Calculations on tetragonal Y<sub>4</sub>ZnGe<sub>3</sub> in P4/mmm with PBEsol yield a formation energy per atom of -0.6 eV atom⁻¹.
With HSE06, we obtain for trigonal MgPb<sub>2</sub>Se<sub>3</sub> in P-3m1 a formation energy per atom of -0.8 eV atom⁻¹.
With LDA, we obtain for tetragonal CaF<sub>2</sub> in P4<sub>2</sub>/mnm a formation energy per atom of -4.1 eV atom⁻¹. In experiments on CaF2 (fluorite, Fm-3m), the formation enthalpy is -1219.6 kJ/mol (298.15 K).
Calculations on tetragonal Ta<sub>2</sub>Mo<sub>3</sub> in I4/mmm with r2SCAN yield a formation energy per atom of -0.2 eV atom⁻¹.